DFT results

| formula | symmetry | system | method | remark | result |
|---|---|---|---|---|---|
| pristine GaN(101̄0) | - | reacted trisilylamine (split into H7NSi3 (on N) and 2 × H (on Ga)), coverage 1.01 per nm² | r2SCAN on r2SCAN+rVV10 geometries | other products may be lower | ΔE_vac (adsorbate-covered minus adsorbate-free surface) -0.32 eV |
| AlP | #216 | Li interstitial at the (111) intrinsic stacking fault, charge +1, relative to its lowest site in the bulk on the polar fault's lower-energy side | PBEsol on rescaled r2SCAN geometries (VASP) | not checked against measurements; uncertain by about 0.005 eV from the potential step across the fault | relative defect energy ΔE at a site with 3 phosphorus and 3 aluminum neighbours, 1.7 Å from the fault mid-plane on the cation-face side 0.058 eV; relative defect energy ΔE at a site neighbouring 4 P, 5.1 Å from the fault mid-plane on the cation-face side -0.001 eV |
| Ir(111) with a quarter monolayer of O adsorbed at fcc hollows in a (2×2) pattern | - | Cl atom (in C2H6ClSi; bonded to Si, and to Ir of the surface) of reacted SiMe2Cl2 (split into C2H6ClSi (on Ir and O) and Cl (on Ir)), coverage 0.98 per nm² | r2SCAN+rVV10 | other products may be lower | r(Cl-Si) 2.19 angstrom; bond length between adsorbate Cl and surface Ir 2.48 angstrom; vertical distance above the highest heavy atom of the adsorbate-free surface 1.3 angstrom |
| interstitial O near the interface of amorphous Al2O3 on amorphous In3GaZn2O8 | - | 2.7 Å into the amorphous In3GaZn2O8 from interface 1, bonded to 1 In + 1 O + 1 Zn at charge +1, bonded to 2 Ga + 1 In at charge -2, Fermi level at the VBM of amorphous In3GaZn2O8, against O2 molecules | hybrid DFT (HSE06) | one site in one model; not converged with the cell's size; not checked against measurements | formation energy (q = -2) 4.24 eV |
| single Zr adatom at a close-packed step of W(110) | - | - | transition-state theory on r2SCAN+rVV10 | this method missed its lab check on barriers; the slab's magnetism may be an artefact | per-path rate constant for adatom hopping on the terrace at 25 °C 20000 s⁻¹; per-path rate constant for adatom hopping on the terrace at 100 °C 790000 s⁻¹; per-path rate constant for adatom hopping on the terrace at 250 °C 5.3e+07 s⁻¹; per-path rate constant for adatom hopping on the terrace at 400 °C 5.5e+08 s⁻¹ |
| TiZrPb₂O₆ | #160 | Ir substitutional on Ti | r2SCAN with HSE06 band edges | spin-orbit coupling matters here, and is left out; less sure for a partly filled d or f shell; a charge may not be stable; the host's gap is unsure | (3+/2+) thermodynamic transition level above the valence band edge 0.29 eV; (3+/2+) thermodynamic transition level below the conduction band edge 3.59 eV |
| amorphous Si₃N₄ surface carrying 4.3 × 10¹⁴ NH₂/cm² and 4.3 × 10¹⁴ NH/cm² | - | band of the wag of NH2 bonded to Si (one mode per cell) at the reacting site before the step N-H* + SiMe3(NMe2) → N-SiMe3* + HNMe2, 1.2 nm² cell | r2SCAN+rVV10 | not checked against measurements; one small patch, and a learned potential made the glass; less sure, as it couples to atoms that were held | infrared intensity I⊥ (per cell, field perpendicular to the surface plane) 21 km/mol |
| NbB₂ | #191 | vacancy-mediated Be diffusion, on Nb's site, paired with a vacancy of Nb | optB86b-vdW on r2SCAN geometries | not checked against measurements; activation energies built on it missed their lab check | migration energy in the (001) plane 5.18 eV; upper bound on the migration barrier for three-dimensional diffusion 7.18 eV; highest saddle-point energy for solute jumps, relative to the most stable solute–vacancy pair 5.18 eV |
| one Sr atom on a free-standing octahedral (1T) PtS₂ monolayer missing one S atom from the upper face and a nearest S atom from the lower face | - | - | r2SCAN+rVV10 | not checked against measurements; the empty opening is metastable | penetration barrier through the sheet from the landing site 2.51 eV |
| amorphous oxide with a metal composition of In:Ga:Zn = 5:1:6 | - | Ga atom (neighbours O at 1.84, 1.88, 1.88, 2.00 and 2.08 Å; nearest metal Zn at 2.98 Å), defect-free, quenched sample 5 | LAK ΔSCF on r2SCAN geometries | not checked against measurements; a learned potential made the glass | Ga 2p core-level binding energy shift relative to the Ga average in the defect-free film -0.35 eV |
| gaseous La(allyl)3 | - | name: tris(allyl)lanthanum | ωB97X-D3(BJ) | - | ZPVE 5.635 eV |
| Li-Ta codoped zincblende AlN with 16.7% and 16.7% of the cations replaced, respectively | - | stress-free, one quasi-random Al32Li8Ta8N48 cell | r2SCAN+rVV10 | - | Al effective coordination number 3.8; mean bond length at Al sites 1.888 angstrom; Ta effective coordination number 3.9; mean bond length at Ta sites 1.939 angstrom; Li effective coordination number 3.7; mean bond length at Li sites 2.045 angstrom |
| amorphous In-Ga-Zn oxide (In:Ga:Zn = 2:1:2) | - | defect-free | r2SCAN ΔSCF | such values missed their lab check; a learned potential made the glass | shift of the mean BE(O 1s) − BE(In 3d) versus crystalline In₂O₃, maximum over 7 quenched samples 0.15 eV; run-to-run scatter (1σ, 7 melt-quench runs) of the change in average ΔEB(O 1s − In 3d) 0.05 eV; shift in mean EB(O 1s) − EB(Zn 2p) with respect to crystalline ZnO, mean over 7 quenched samples -0.40 eV; Δ(mean ΔBE O 1s − Zn 2p) vs crystalline ZnO, lowest among 7 quenched samples -0.49 eV; shift of the mean BE(O 1s) − BE(Zn 2p) versus crystalline ZnO, maximum over 7 quenched samples -0.32 eV; run-to-run scatter (1σ, 7 melt-quench runs) of the change in average ΔEB(O 1s − Zn 2p) 0.06 eV |
| Ge4SeS3 | P-1 | P on S's site, an ordered alloy, on the 2i site with 3 Ge neighbours at a mean 2.44 Å | r2SCAN+rVV10 | - | unpaired electron count at charge 0 1; unpaired electron count at charge -1 0.0; local magnetic moment on the P atom in charge state 0, within its PAW sphere 0.06 Bohr magnetons |
| Sc(MeCp)3 adsorbed on Al/Sc-terminated Al3Sc(111) precovered with 3.4 C2H5 per nm² | - | 2.03 nm² cell | optB88-vdW//rev-vdW-DF2 | the same calculation in rev-vdW-DF2 missed its lab check on clean surfaces; the surface itself rearranges; the layer rearranges into a higher form than its reference, and a lower one may exist | adsorption energy (negative values indicate binding) -1.06 eV; E_ads − E_ads(clean surface), positive if weaker 0.64 eV |
| NiSi | #62 | random distribution of V on the Ni sublattice, 12.0 per 100 lattice sites, or 24% of the Ni sites, begun with parallel moments | DFT (PBEsol) | a cell changed shape, which a film might not allow | RMS atomic displacement from lattice sites 0.15 angstrom; maximum principal strain relative to the perfect crystal at equal volume, in any cell, ±2 percentage points 10.0 % |